Calculated properties

crystal & symmetry & case & functional & remark & result \\
\hline
tetragonal PbGaKS4 & I-4 & - & SCAN & - & hole mass (harmonic mean over directions) 1.362 m_e \\
orthorhombic C4H16Cl6N2Pt & Immm & -2.4% uniaxial strain along [100], other dimensions held & rVV10 & doubtful & hole mass (harmonic mean over directions) 4.817 m_e \\
rhombohedral InCaCl3 & R3m & - & GGA-PBEsol & doubtful & hole mass (harmonic mean over directions) 2.272 m_e \\
Cs2N3I & P4/mbm & on the lattice of Cs2N3Br & r²SCAN & doubtful & hole mass (harmonic mean over directions) 1.556 m_e \\
monoclinic Cu2MgSiSSe3 & Cm & +1.6% biaxial strain in the (001) plane & r²SCAN & - & hole mass (harmonic mean over directions) 0.516 m_e; energy relative to the unstrained cell 2.733 meV/atom; mean in-plane stress, positive in tension 1.284 GPa \\
Ca2Ta2O7 & Fd-3m & -0.5% uniaxial strain along [110] & r²SCAN & - & hole mass (harmonic mean over directions) 1.696 m_e; energy relative to the unstrained cell 0.338 meV/atom; uniaxial stress, positive in tension -1.382 GPa \\
tetragonal yttrium orthovanadate & I4_1/amd & - & LDA+U & - & hole mass (harmonic mean over directions) 4.088 m_e \\
PbZnTe2 & R3m & -2% biaxial strain in the (0001) plane & r2SCAN+D3(BJ) & - & hole mass (harmonic mean over directions) 0.389 m_e; energy relative to the unstrained cell 6.343 meV/atom; mean in-plane stress, positive in tension -1.514 GPa \\
monoclinic silica & P2_1/c & -0.75% biaxial strain in the (100) plane & GGA-PBEsol & doubtful & hole mass (harmonic mean over directions) 2.895 m_e \\
orthorhombic Cd7ZnSeTe7 & Pmm2 & - & LMBJ & - & hole mass (harmonic mean over directions) 0.334 m_e \\
monoclinic Ga4CaO7 & C2/c & +1.5% uniaxial strain along [010], other dimensions held & EV93 & doubtful & hole mass (harmonic mean over directions) 1.971 m_e \\
YGaO3 & Pm-3m & - & r²SCAN & - & hole mass (harmonic mean over directions) 0.820 m_e \\